First-principles data

Calculations on a free-standing 2D crystal of Cr2Si2Te5S with rSCAN (remark: doubtful: it includes the strain energy of another functional's geometry) yield an energy of mixing from CrSiTe3 and CrSiS3 as such sheets of 17.52 meV/atom.